[LAK] CoAlSi (P21/m), at 9 GPa: near-Fermi-level density of states (DOS, window half-width ≈ 0.2 eV) = 0.435 states/eV per atom
[PBEsol] LaZnGe (Imma): near-Fermi-level density of states (DOS, window half-width ≈ 0.2 eV) = 0.704 states/eV per atom, Voigt–Reuss–Hill shear modulus = 44.21 GPa, VRH-averaged elastic modulus E = 110.6 GPa, Drude ħω_p (rms average over x, y and z) = 3.114 eV, ρ0λ averaged over transport directions = 20.75 10⁻¹⁶ Ω m², VRH Poisson's ratio = 0.251
[PBEsol] In4NAs3 (P3m1), at 6 GPa: near-Fermi-level density of states (DOS, window half-width ≈ 0.2 eV) = 0.100 states/eV per atom
[WC] TiHfC2 (R-3m), on the lattice of TiVC2: near-Fermi-level density of states (DOS, window half-width ≈ 0.2 eV) = 0.135 states/eV per atom
[MS0] ScTiB₄ (Immm): near-Fermi-level density of states (DOS, window half-width ≈ 0.2 eV) = 0.216 states/eV per atom
[HISS] HfNbN₂ (P3̄m1): near-Fermi-level density of states (DOS, window half-width ≈ 0.2 eV) = 0.126 states/eV per atom
[r2SCAN] Ba₅Ga (P4/mmm): near-Fermi-level density of states (DOS, window half-width ≈ 0.2 eV) = 1.410 states/eV per atom, Drude ħω_p (rms average over x, y and z) = 2.134 eV, basal-plane Drude plasma energy ħω_p = 2.293 eV, ħω_p,c = 1.773 eV, ρ0λ averaged over transport directions = 29.62 10⁻¹⁶ Ω m², ρ0λ within the basal plane = 25.44 10⁻¹⁶ Ω m²
[LDA] Sc₂GeSe (R3̄m): near-Fermi-level density of states (DOS, window half-width ≈ 0.2 eV) = 0.252 states/eV per atom, mean Fermi speed = 5.037 10⁵ m/s